Ba₂LaBiO₆ (C2/m, no. 12) by r2SCAN+rVV10 => mass per unit volume 7.08 g/cm^3, decomposition energy (negative if stable) -66 meV/atom, cohesive energy per atom 5.50 eV per atom
RbLiSe (P4/nmm, no. 129) by HSE => calculated band gap 3.28 eV
Nd₂RuC₄ (Ibam, no. 72) by r²SCAN => photon-energy span of the hyperbolic band 0.04 eV, metric chroma (C*) 2, L* 71, a* value -1, yellowness (b*) 2, lowest of the three principal plasma energies 1.41 eV
Ag2ZrTe3 (C2/m) by HSE => calculated band gap 0.96 eV
In₂Se₂S (P6₁, no. 169), temperature: 300 by Boltzmann equation in PET-MAD, on a structure that the potential relaxed and DFT didn't => directionally averaged lattice contribution to the thermal conductivity at 300 K (MLFF + BTE) 1.40 W/m-K, lattice thermal conductivity (LTC) along the highest-LTC direction, MLFF-based BTE, 300 K 1.53 W/m-K, lattice contribution to the thermal conductivity at 300 K, minimized over direction (Boltzmann equation, ML interatomic potential) 1.34 W/m-K, ratio of maximum to minimum directional lattice thermal conductivity at 300 K from the Boltzmann transport equation with a machine learning interatomic potential 1.14, isotropic average of κ_l at 300 K in the absence of isotopic disorder (MLFF-based Boltzmann transport calculation) 1.41 W/m-K, mean frequency-normalised phonon linewidth at 300 K from MLIP-based Boltzmann transport 2.66 %
Sc₂Ti₃Ge₄ (P2₁/c, no. 14) by r²SCAN => ω_p,mid/ω_p,max (principal values) 0.91, integrated solar absorptance A_sol of an optically flat surface 50 %, daylight transmittance at a film thickness of 10 nm 27 %, localized surface plasmon resonance quality factor −ε_1/ε_2 at 633 nm 0.00, R(633 nm) 47 %, ΔR between polarizations at 633 nm 1 points
Heusler LiNi₂Ge by r²SCAN => electrical resistivity at 300 K 9.5 μΩ·cm
MgIn2O4 (Imma) by r2SCAN+rVV10 => shear modulus of elasticity 58 GPa, modulus of elasticity 154 GPa